First-principles data

crystal & space group & case & functional & remark & result \\
\hline
Cu3Ag2Pt & Pmmm, no. 47 & Cd incorporated on the Ag sublattice, 1 out of 12 & r2SCAN+D3(BJ) & - & electronic DOS in a window of about ±0.4 eV centered on the Fermi energy 0.306 states/eV per atom \\
Pd2S3 & Pmmn, no. 59 & two-dimensional structure, 1L & HISS & - & computed minimum vertical band gap 1.955 eV \\
NiCuTl2F6 & P4/mmm, no. 123 & neutral Tl vacancy, supercell of 30 atoms & PBEsol+DMFT & not the ground state & maximum PM-phase persistent d-shell moment 1.936 μ_B; maximum equal-time d-shell moment 1.952 μ_B \\
YGeS & P4/nmm, no. 129 & (101) surface, 13.7 Å thick film & HSE06 & doubtful & vacuum work function 4.2 eV \\